First-principles data

At the PBEsol level, Ru8Ge (space group I4/mmm) shows an electronic DOS in a window of about ±0.2 eV centered on the Fermi energy of 0.867 states/eV per atom.

According to SCAN, C15b Laves phase SnCu4Mg has an electronic DOS in a window of about ±0.2 eV centered on the Fermi energy of 0.137 states/eV per atom.